Calculations on interstitial C in Dy2O3 in Ia-3 with DD-RSH-CAM yield a shortest C–O separation, defect charge +4 of 1.25 Å, a shortest C–O separation, defect charge +2 of 1.29 Å, a shortest C–O separation, defect charge +1 of 1.40 Å, a shortest C–O separation, defect charge 0 of 1.29 Å, a shortest C–O separation, defect charge -1 of 1.37 Å and a shortest C–O separation, defect charge -2 of 1.50 Å.